First-principles data

Ti2RhCu3 (space group Fddd, orthorhombic) was studied in DFT-r2SCAN, where its density of states at the Fermi level equals 0.69 per eV per atom.

Na4Sr2SiP4 (space group Cc, monoclinic) was studied in DFT-r2SCAN, where its NN Si–P separation equals 2.27 Å, its NN Na–P separation equals 2.88 Å and its NN Sr–P separation equals 3.03 Å.

Within r2SCAN+rVV10 shifted to the HSE06 gap, Rb3Ba2NpSe6 (space group C2/m, monoclinic) is found to have a computed E_onset − Eg of 0.20 eV, a direct absorption onset at α = 10 μm⁻¹ of 1.87 eV, a direct absorption coefficient at 589 nm of 6.9 per μm and an ideal PCE at 0.5 μm absorber thickness (direct transitions only) of 27.9 %.

ZrRhPtGa (space group I-4m2, tetragonal) was studied in DFT-r2SCAN, where its K0 equals 197 GPa.

Within DFT-HSE06, TlMn3S5 (space group P-1, triclinic) is found to have a computed electronic band gap of 0.31 eV.

Within DFT-r2SCAN, Zr4Pt2N (space group Fd-3m, cubic) is found to have a bare intraband plasma frequency ħω_p of 1.01 eV, a lowest plasmon energy of 14.43 eV, an absorptance averaged over the solar spectrum in the opaque limit of 47 %, a daylight transmittance of a 10 nm film of 30 % and an avg. Im ε_inter for λ from 800 to 2500 nm of 41.

Cu2CoCl4 (space group I-42m, tetragonal) was studied in r2SCAN+U, where its V/N equals 21.5 Å3/atom.

Cs2RbNiBr6 (space group P-3m1) was studied in r2SCAN+U+rVV10, where its saturation magnetization equals 0.030 T and its Fermi-level spin polarization equals 100 %.

Within DFT-r2SCAN, CaZnGeO4 (space group Cmcm) is found to have an average net Bader charge per Ca atom of 1.61 e, an average net Bader charge per Zn atom of 1.31 e, an average net Bader charge per Ge atom of 2.43 e and an average net Bader charge per O atom of -1.34 e.

ordered PdGe0.5Si0.5 (space group P2_1/m, monoclinic) was studied in DFT-r2SCAN, where its ΔEf equals -0.46 eV per atom.

LaMgAuTe3 (space group P2_1/m, monoclinic) was studied in r2SCAN+rVV10, where its electron effective mass at 2° from the a axis equals 0.16 m_e, its electron effective mass along the b axis equals 0.19 m_e and its electron effective mass me* at 2° from the (001) normal equals 4.1 m_e.

Y2ScZr (space group Amm2, orthorhombic) was studied in DFT-r2SCAN, where its largest sphere-integrated spin magnetic moment equals 0.37 μB.